Computed values

Rb3Y2PuTe6 (space group C2/m) / r2SCAN+rVV10 / number of 4p electrons per rubidium atom in filled states: 6.0 / mean energy of the filled rubidium 4p states measured from the valence band edge: -11.34 eV / number of 4d electrons per yttrium atom in filled states: 1.8 / number of 6d electrons per plutonium atom in filled states: 2.1 / number of 5f electrons per plutonium atom in filled states: 5.3 / mean energy of the filled plutonium 5f states measured from the valence band edge: -0.63 eV
Y2Pd2Pt4B (space group I4/mmm) / r2SCAN / number of 4d electrons per yttrium atom in filled states: 2.0 / occupied Y 4d band centre relative to E_F: -4.04 eV / number of 4d electrons per palladium atom in filled states: 9.3 / occupied Pd 4d band centre relative to E_F: -3.73 eV / number of 5d electrons per platinum atom in filled states: 9.0 / occupied Pt 5d band centre relative to E_F: -4.09 eV
ordered Hg0.5Cd0.5S2C2N2 (space group I-4) / r2SCAN / number of 5d electrons per mercury atom in filled states: 10 / mean energy of the filled mercury 5d states measured from the valence band edge: -5.69 eV / number of 4d electrons per cadmium atom in filled states: 9.9 / mean energy of the filled cadmium 4d states measured from the valence band edge: -7.11 eV / number of 2p electrons per carbon atom in filled states: 2.1 / mean energy of the filled carbon 2p states measured from the valence band edge: -3.84 eV
LaU2O7 (space group P21/m) / r2SCAN+U / number of 5f electrons per uranium atom in filled states: 2.4 / mean energy of the filled uranium 5f states measured from the valence band edge: -2.63 eV / number of 2p electrons per oxygen atom in filled states: 4.6 / mean energy of the filled oxygen 2p states measured from the valence band edge: -3.40 eV
Heusler CeCu2In / r2SCAN / number of 5s electrons per indium atom in filled states: 1.2 / occupied In 5s band centre relative to E_F: -5.69 eV / number of 5p electrons per indium atom in filled states: 2.4 / occupied In 5p band centre relative to E_F: -2.16 eV
LaMgAu2Al2 (space group P-3m1) / r2SCAN / number of 5d electrons per lanthanum atom in filled states: 2.2 / occupied La 5d band centre relative to E_F: -2.06 eV / number of 4f electrons per lanthanum atom in filled states: 0.1 / occupied La 4f band centre relative to E_F: -1.85 eV / number of 5d electrons per gold atom in filled states: 9.6 / occupied Au 5d band centre relative to E_F: -5.39 eV
LaIr2Al2 (space group P4/nmm) / r2SCAN / number of 3p electrons per aluminum atom in filled states: 2.0 / occupied Al 3p band centre relative to E_F: -3.49 eV
La2Zn3Al (space group Imm2) / r2SCAN / number of 5d electrons per lanthanum atom in filled states: 2.5 / occupied La 5d band centre relative to E_F: -1.55 eV / number of 4f electrons per lanthanum atom in filled states: 0.1 / occupied La 4f band centre relative to E_F: -1.16 eV / number of 3d electrons per zinc atom in filled states: 9.9 / occupied Zn 3d band centre relative to E_F: -7.20 eV
VAl (space group Pmma) / r2SCAN / number of 3d electrons per vanadium atom in filled states: 4.0 / occupied V 3d band centre relative to E_F: -1.72 eV / number of 3p electrons per aluminum atom in filled states: 2.4 / occupied Al 3p band centre relative to E_F: -3.68 eV
In2GaAlS4 (space group I-4) / r2SCAN+rVV10 / number of 5s electrons per indium atom in filled states: 1.9 / mean energy of the filled indium 5s states measured from the valence band edge: -2.98 eV / number of 5p electrons per indium atom in filled states: 0.9 / number of 4s electrons per gallium atom in filled states: 1.0 / mean energy of the filled gallium 4s states measured from the valence band edge: -8.56 eV / number of 4p electrons per gallium atom in filled states: 1.7
Ir6CuGa5 (space group Cmmm) / r2SCAN / number of 5d electrons per iridium atom in filled states: 8.1 / occupied Ir 5d band centre relative to E_F: -3.26 eV / number of 3d electrons per copper atom in filled states: 9.7 / occupied Cu 3d band centre relative to E_F: -2.60 eV / number of 4s electrons per gallium atom in filled states: 1.0 / occupied Ga 4s band centre relative to E_F: -8.46 eV
Y2Ni3PtGe4 (space group P-4m2) / r2SCAN / number of 4d electrons per yttrium atom in filled states: 2.2 / occupied Y 4d band centre relative to E_F: -2.88 eV / number of 3d electrons per nickel atom in filled states: 8.9 / occupied Ni 3d band centre relative to E_F: -2.37 eV / number of 5d electrons per platinum atom in filled states: 9.0 / occupied Pt 5d band centre relative to E_F: -4.16 eV
C17H15ClO5 (space group P-1) / r2SCAN+rVV10 / number of 3p electrons per chlorine atom in filled states: 5.1 / mean energy of the filled chlorine 3p states measured from the valence band edge: -3.70 eV
MnCoRhAl (space group F-43m) / r2SCAN / number of 3d electrons per manganese atom in filled states: 5.6 / occupied Mn 3d band centre relative to E_F: -2.90 eV / number of 3d electrons per cobalt atom in filled states: 7.9 / occupied Co 3d band centre relative to E_F: -2.14 eV / number of 4d electrons per rhodium atom in filled states: 8.5 / occupied Rh 4d band centre relative to E_F: -3.23 eV
Tl2TaCl4F2 (space group C2/m) / r2SCAN+rVV10 / number of 3p electrons per chlorine atom in filled states: 5.4 / mean energy of the filled chlorine 3p states measured from the valence band edge: -4.50 eV / number of 2p electrons per fluorine atom in filled states: 5.5 / mean energy of the filled fluorine 2p states measured from the valence band edge: -6.67 eV
C8H7F3O6PbS (space group P-1) / r2SCAN+rVV10 / number of 6s electrons per lead atom in filled states: 1.9 / mean energy of the filled lead 6s states measured from the valence band edge: -5.65 eV / number of 6p electrons per lead atom in filled states: 0.9 / mean energy of the filled lead 6p states measured from the valence band edge: -4.05 eV / number of 1s electrons per hydrogen atom in filled states: 0.6 / mean energy of the filled hydrogen 1s states measured from the valence band edge: -6.06 eV